Calculated properties

- WSi2(001)/Ca3AsN(001) interface, coincidence cell 2: r2SCAN+rVV10 with HSE06 band edges (remark: this method failed a lab check: a barrier's change between two metals on one substrate) Schottky barrier height for electrons 1.52 eV, Schottky barrier height for holes 0.115 eV
- Ge(001)/WGe2 interface: r2SCAN with HSE06 band edges Schottky barrier height for electrons 0.568 eV, Schottky barrier height for holes 0.0848 eV
- Fm-3m NdTe(100) on P63/mmc WS2(0001): r2SCAN+rVV10 with HSE06 band edges (remark: this method failed a lab check: a barrier's change between two metals on one substrate; 4f levels left out) Schottky barrier height for electrons 0.432 eV, Schottky barrier height for holes 1.07 eV
- Fm-3m Ir(110) on F-43m BP(110): r2SCAN+rVV10 with HSE06 band edges (remark: this method failed a lab check: a barrier's change between two metals on one substrate) Schottky barrier height for electrons 1.37 eV, Schottky barrier height for holes 0.581 eV
- P42/mnm TaO2(100) on P63/mmc Li3P(10-10), fit 2: r2SCAN+rVV10 with HSE06 band edges (remark: this method failed a lab check: a barrier's change between two metals on one substrate) Schottky barrier height for electrons 0.359 eV, Schottky barrier height for holes 0.926 eV
- Fm-3m Ag(110) on I4/mcm RbN3(100), fit 3: r2SCAN+rVV10 with HSE06 band edges (remark: this method failed a lab check: a barrier's change between two metals on one substrate) Schottky barrier height for electrons 2.50 eV, Schottky barrier height for holes 3.06 eV
- Ir(100)/RuSe2(100) interface: r2SCAN+rVV10 with HSE06 band edges (remark: this method failed a lab check: a barrier's change between two metals on one substrate) Schottky barrier height for electrons -0.0792 eV, Schottky barrier height for holes 1.31 eV
- Ni2Si(100)/Ta3I7(001) interface: r2SCAN+rVV10 with HSE06 band edges (remark: this method failed a lab check: a barrier's change between two metals on one substrate) Schottky barrier height for electrons 0.435 eV, Schottky barrier height for holes 0.808 eV
- Zr(0001)/RbN3(112) interface: r2SCAN+rVV10 with HSE06 band edges (remark: this method failed a lab check: a barrier's change between two metals on one substrate) Schottky barrier height for electrons 1.45 eV, Schottky barrier height for holes 4.11 eV
- Ge(111)/BaGe interface: r2SCAN with HSE06 band edges Schottky barrier height for electrons 0.679 eV, Schottky barrier height for holes -0.0261 eV
- Si(001)/Y5Ge3 interface: r2SCAN with HSE06 band edges Schottky barrier height for electrons 0.0582 eV, Schottky barrier height for holes 1.06 eV
- TbMg(100)/hexagonal ZnS(10-10) [4H polytype] interface: r2SCAN+rVV10 with HSE06 band edges (remark: this method failed a lab check: a barrier's change between two metals on one substrate; 4f levels left out) Schottky barrier height for electrons 0.692 eV, Schottky barrier height for holes 2.75 eV